First-principles data

Cd4SSeTe2 (Pm), -1.5% biaxial strain in the (001) plane
functional: PET-OMat-S (machine-learned potential)
remark: without LO-TO splitting
maximum zone-center phonon frequency (no LO-TO splitting): 247 cm^-1

gadolinium scandium telluride GdScTe2 (R-3m)
functional: DFT-PBEsol
ΔE_f: -1.31 eV/atom

barium calcium hafnium oxide BaCaHf2O6 (P4/mmm)
functional: HSE06@PBE
theoretical minimum direct energy gap: 5.759 eV

Ba3In2O5F2 (I4/mmm)
functional: PET-OMAD-S (machine-learned potential)
remark: without LO-TO splitting
maximum zone-center phonon frequency (no LO-TO splitting): 668 cm^-1

zirconium sulfide ZrS2 (P2_1/c), -1.2% biaxial strain in the (001) plane
functional: DFT-PBEsol
lattice parameter a: 5.971 Å
lattice parameter b: 6.270 Å
lattice constant c: 6.370 Å
mass density: 4.378 g/cm3
mean nearest-neighbour distance: 2.507 Å
shortest Zr–neighbor distance in the first coordination shell: 2.456 Å
lab value: unstrained ZrS2 (hexagonal, P-3m1): density 3.82 g/cm³ (298 K)

intermetallic Rb3Sr (Pm-3m)
functional: DFT (LDA)
density of states within about 0.2 eV of the Fermi energy: 1.105 states/eV per atom
Fermi-surface average of v_F: 4.475 10⁵ m/s

scandium telluride Sc2Te3, 2D sheet, -1% uniaxial strain along a shortest lattice vector
functional: PET-MAD-S 1.6 (machine-learned potential)
strain energy: 0.658 meV atom⁻¹
2D uniaxial stress σ (positive in tension): -0.728 N/m

lead vanadium aluminum oxide PbVAlO4 (Cmce)
functional: DFT (r2SCAN)
theoretical E_CBM − E_VBM over the mesh k-points only (may exceed the true E_g, taken as 0 if below 0.1 eV): 0.74 eV

CaIn2Si2 (P4mm)
functional: PBE+D3(BJ)
lowest optical phonon frequency at Γ (imaginary shown as negative): 36.65 cm^-1

zinc-blende NbN
functional: DFT (r2SCAN)
remark: doubtful: it includes the strain energy of another functional's geometry
ΔE relative to the B1 phase: 221.2 meV atom⁻¹

marcasite-type FeP2
functional: DFT-PBE
theoretical band gap E_g: 0.41 eV
lab value: band gap 0.4 eV (C18)

Cd3SeTe2 (P3m1)
functional: DFT (LDA)
average volume per atom: 31.1 Å3/atom